DFT results

formula, space group, system, functional, remark, result
LiLa4AuO8, Cmmm, -, PBEsol+D3, -, computed widest gap near the Fermi level 1.657 eV; computed gap between filled and empty levels 1.657 eV
Y2OTe2, P-6m2, "(11-20) surface plane, 8.0 Å film", r2SCAN, doubtful: it includes the strain energy of another functional's geometry, surface energy 0.3 J/m2
SrSnP, P4/nmm, "(100) surface plane, 4.3 Å film", r2SCAN, doubtful: it includes the strain energy of another functional's geometry, surface energy 0.7 J/m2
TiRu2Al, P4/mmm, "neutral ruthenium vacancy (V_Ru), 32-atom cell, from the pure elements", optB88-vdW, doubtful: it includes the strain energy of another functional's geometry, formation energy 2.1 eV